Computed values

r2SCAN meta-GGA predicts that TaIrSi (Pnma) has a bulk modulus K of 279 GPa.

r2SCAN meta-GGA gives Nb4FeP (I422) a total magnetic moment per atom of 0.00 Bohr magnetons per atom.

r2SCAN+rVV10 gives rock-salt potassium bromide a total magnetic moment per atom of 0.00 Bohr magnetons per atom.

r2SCAN, of the electrons alone, at long wavelengths gives Ag2SiS3 (P21/c, #14) an optical index n of 2.410 and an optical birefringence of 0.063.

r2SCAN+rVV10 predicts that TiO(SO4)·H2O (P212121, #19) has a total magnetic moment per atom of 0.00 Bohr magnetons per atom.

r2SCAN meta-GGA gives CaRu2Ge2 (I4/mmm, #139) a cell volume per atom of 18.1 Å³ per atom.

r2SCAN meta-GGA gives the (110) surface plane of L12 FePd3 a surface formation energy of 1.86 J m⁻².

r2SCAN meta-GGA gives the (031) surface plane of Mn2Pd5Sn (Pbam, #55) a surface formation energy of 1.45 J m⁻².

r2SCAN meta-GGA predicts that HfZr3C2 (R-3m) has a mass per unit volume of 7.66 g/cc, a signed distance to the hull of all other phases (positive above) of 6 meV atom⁻¹, a cohesive energy E_c of 7.19 eV/atom and a DOS at E_F of 0.30 per eV per atom.

derived from AFQMC on cohesion (with the RPA's size correction) predicts that palmierite-type barium phosphate has a correlation energy contribution to cohesion of 2.04 eV/atom.

the RPA on formation and cohesion (on r2SCAN's orbitals) gives Ba3Si6O12N2 (P-3) a cohesive energy in the random-phase approximation of 6.05 eV/atom and a formation energy from exact exchange plus RPA correlation (EXX+RPA) of -2.95 eV/atom.

r2SCAN meta-GGA predicts that SrTeS3 (Pna21) has a shear elastic modulus of 13 GPa and a Young's modulus of elasticity of 33 GPa.